| Compound | Case | Method | Remark | Result |
|---|---|---|---|---|
| the reaction MoF6* → MoF5* + F* on Mo(321) precovered with 10.8 H per nm² | 1.11 nm² cell | harmonic transition-state theory on RPBE//rev-vdW-DF2 | an adsorbed state may be short-lived; a ligand has nearly left the adsorbed molecule; may be too fast, as any rise to the separated fragments isn't counted; further bonds break past the saddle | log10 of the rate constant of the forward reaction in s⁻¹ at 200 °C 12.5; log10 of the rate constant of the forward reaction in s⁻¹ at 300 °C 12.5; log10 of the rate constant of the forward reaction in s⁻¹ at 400 °C 12.5 |
| RuF* → Ru* + F* on Ru(0001) | - | harmonic transition-state theory on rev-vdW-DF2 | this method missed its lab check on barriers | log10 of the rate constant of the forward reaction in s⁻¹ at 200 °C 1.0; log10 of the rate constant of the forward reaction in s⁻¹ at 300 °C 3.1; log10 of the rate constant of the forward reaction in s⁻¹ at 400 °C 4.5; lg(k_rev/s⁻¹) at 300 °C, site-normalised, unit coverages 9.3 |